derived from HSE06, and from the study of a defect (r²SCAN, against HSE06's band edges) predicts that substitutional P (PGe) in Ge has an E_form of ionized P at the CBM of 0.96 eV.